DFT results

Q: What does HSE03 give for a 2D sheet of 1T-Se2Sn (layer count 4)?
A: The conduction band minimum below the vacuum level is 5.23 eV.
When Se2Sn (P-3m1) is measured, the electron affinity is 5.18 eV (n-type).

Task: estimate the PW91 result for SSe (001) in P4/mmm, tetragonal (11.0 Å thick).
Answer: DOS within ~0.2 eV of EF 0.436 states/eV per atom